NiZrN in P4/nmm
functional: DFT-r2SCAN
volume: 11.9 Å³ per atom

Cs2KCoF6 in Fm-3m, NSP calculation
functional: r2SCAN+U
volume: 17.5 Å³ per atom

Li2TlSn in Fm-3m
functional: DFT-r2SCAN
density: 6.87 g/cm³
energy above competing phases: 23 meV/atom
cohesive energy: 2.41 eV/atom
states at Fermi level: 0.32 per eV per atom

B2 LaMg in Pm-3m
functional: DFT-r2SCAN
formation energy: -0.12 eV per atom
measured: formation enthalpy = -24.3 kJ/mol (298 K)